DFT results

We ran DD-r2SCAN + one-dimensional multiphonon theory with HSE06 coupling on a vacancy on the O sublattice in beta-Ga2O3 in C2/m (O site surrounded by 3 Ga atoms averaging 1.91 Å away, m_tot(q = +1) = 1 μB, m_tot(q = 0) = 0 μB, q = 0 not in its ground-state configuration) (remark: one charge is never the lowest (negative U); the host also self-traps holes; from an extrapolated curve; such values missed their lab check badly, and real capture can be far faster) and found that its hole trapping cross-section at 300 K, direct multiphonon mechanism, trap charge 0 before capture is 2.6e-24 cm².